Calculated properties

Compound & Symmetry & Case & Functional & Remark & Isotropic ⁶⁹Ga hyperfine coupling a [MHz] & Axial ⁶⁹Ga hyperfine coupling b (A∥ = a + 2b) [MHz] \\
\hline
wurtzite GaN & P63mc & Al on Ga's site next to Ca on Ga's site, charge +1, spin 1, about C1 symmetry, nucleus: Ga with 4 N at 1.91 to 1.98 Å, 4.07 Å from the atom with the most spin & r2SCAN on HSE06 geometries & the isotropic part lacks core polarization; in a test radical the isotropic part was over 25% off the all-electron value & -43.0 & 0.72 \\